Computed values

Fe3Si4 in C2/m, #12, (001) surface, 8.9-Å-thick slab; r²SCAN; DOS within ~0.2 eV of E_F: 0.508 states/eV per atom; spin polarisation in the vicinity of the Fermi level: -23.64 %; largest atomic spin magnetic moment: 2.167 μ_B
TiNb3C2Ge2 in P3m1, #156, neutral Ti_Nb center (site 2 of 3), 32-atom supercell, elemental reference states; r²SCAN; ΔE_f: -0.61 eV
LiAgMn2TiSe6 in P312; PBEsol; enthalpy of formation: -0.65 eV atom⁻¹
AlZr2Mg in P4/mmm, #123, neutral V_Zr center, 36-atom supercell, elemental reference states; PET-OMat-S (machine-learned potential); ΔE_f: 2.06 eV
Rh4ScMg in F-43m, #216, neutral V_Sc center, 24-atom simulation cell; PBEsol; mean outward displacement of first-shell atoms from the defect site: -0.040 Å; maximum atomic displacement in the host lattice: 0.292 Å
Al2InYN4 in I-4, #82, neutral V_Al center (site 1 of 2), 40-atom simulation cell; r2SCAN+rVV10; total spin magnetic moment of the cell: 3 μ_B; largest atomic spin magnetic moment: 0.521 μ_B
PtLi2F6 in P42/mnm, #136, neutral V_Pt center, 36-atom simulation cell; DD-PBE0; total spin magnetic moment of the cell: 4 μ_B; largest atomic spin magnetic moment: 0.679 μ_B
V2MnCo9 in P4/mmm; PBEsol; DOS within ~0.4 eV of E_F: 1.192 states/eV per atom; spin polarisation in the vicinity of the Fermi level: 22.65 %; arithmetic mean of the Voigt and Reuss shear moduli: 168.4 GPa; VRH-averaged elastic modulus E: 417.7 GPa; elastic modulus C11: 419.5 GPa; elastic modulus C12: 189.2 GPa